{"compound": "In2AlNSb2", "space_group": "P3m1", "system": "(11-20) surface, 8.3-Å-thick slab", "method": "PET-OMat-S (machine-learned potential)", "surface energy [J m-2]": 0.1}
{"compound": "PdAu2", "space_group": "I4/mmm", "system": "(001) surface, 6.0-Å-thick slab", "method": "r²SCAN", "surface energy [J m-2]": 1.1}
{"compound": "IrO2 (iridium oxide)", "space_group": "Pa-3", "system": "(110) surface, 6.9-Å-thick slab", "method": "PBEsol", "surface energy [J m-2]": 2.2}
{"compound": "IrTe2", "space_group": "C2/m", "system": "(100) surface, 10.1 Å film", "method": "PET-OMat-S (machine-learned potential)", "surface energy [J m-2]": 0.5}
{"compound": "ZrO2", "space_group": "P42/nmc", "system": "(100) surface, 10.8 Å film", "measured": "ZrO2 (tetragonal, P42/nmc): mean surface energy = 0.9 J/m² (powder, nanostructure, surface enthalpy, nanocrystalline, area from XRD crystallite size, oxide melt solution calorimetry)", "method": "LDA", "remark": "doubtful: it includes the strain energy of another functional's geometry", "surface energy [J m-2]": 1.4}
{"compound": "Fe2GaN3", "space_group": "Imm2", "system": "(010) surface, 14.2 Å film", "method": "PET-OMat-S (machine-learned potential)", "surface energy [J m-2]": 1.5}
{"compound": "Ni3Sn4", "space_group": "C2/m", "system": "(001) surface, 10.0 Å film", "method": "PBEsol", "surface energy [J m-2]": 1.1}
{"compound": "ordered NiGe0.5Si0.5", "space_group": "P21/m", "system": "(001) surface, 5.7-Å-thick slab", "method": "rev-vdW-DF2", "remark": "doubtful: it includes the strain energy of another functional's geometry", "surface energy [J m-2]": 1.6}
{"compound": "GeTiO4", "space_group": "Cmmm", "system": "(100) surface, 9.7-Å-thick slab", "method": "PET-OMAD-S (machine-learned potential)", "surface energy [J m-2]": 0.8}
{"compound": "In2CO", "space_group": "P3m1", "system": "(11-20) surface, 7.4-Å-thick slab", "method": "PBE", "surface energy [J m-2]": 0.9}
{"compound": "BiSbTe3", "space_group": "Immm", "system": "(100) surface, 9.1 Å film", "method": "PBE", "surface energy [J m-2]": 0.1}
{"compound": "Zr2CN", "space_group": "R-3m", "system": "(10-10) surface, 5.7 Å film", "method": "PET-MAD-S 1.6 (machine-learned potential)", "surface energy [J m-2]": 3.3}
{"compound": "TiVO4", "space_group": "Cmmm", "system": "(010) surface, 6.5-Å-thick slab", "method": "PBEsol", "surface energy [J m-2]": 0.3}
{"compound": "InAl2P3", "space_group": "Imm2", "system": "(010) surface, 11.9-Å-thick slab", "method": "PBEsol", "surface energy [J m-2]": 1.0}
{"compound": "Li4RhH4", "space_group": "I4/m", "system": "(001) surface, 4.1-Å-thick slab", "method": "PBEsol", "surface energy [J m-2]": 0.7}
{"compound": "wurtzite indium nitride", "space_group": "P63mc", "system": "(10-10) surface, 9.2-Å-thick slab", "method": "PBEsol", "surface energy [J m-2]": 1.4}